Calculated properties

formula & symmetry & case & theory & remark & migration barrier (within the (001) plane) [eV] & upper bound on the migration barrier (in all three dimensions) [eV] & top of the highest hop in which the guest moves (above the lowest guest-vacancy pair) [eV] \\
\hline
Pd$_{2}$Si & P-62m & vacancy-mediated migration of Mn, on Pd's site, paired with a vacancy of Pd & PBEsol on r²SCAN geometries & not checked against measurements; activation energies built on it missed their lab check & 1.37 & 1.60 & 1.06 \\
Ru2Al3 & I4/mmm & Ca migration by the vacancy mechanism, on Ru's site, paired with a vacancy of Ru & optB86b-vdW on r²SCAN geometries & not checked against measurements; activation energies built on it missed their lab check & 3.53 & 8.73 & 3.53 \\